Calculated properties

r2SCAN+rVV10 run on MnI2·2H2O [No. 119] finished: net magnetic moment μ = 0.0 μB/atom
HSEsol run on zinc-blende GaSb [No. 216] finished: computed smallest valence-to-conduction band separation at the same k-point = 0.89 eV, volumetric mass density = 5.66 g/cm3, formation energy with respect to competing phases = -227 meV/atom [lab value: band gap 0.67 eV (zincblende, 300 K), density 5.62 g/cm³ (zincblende)]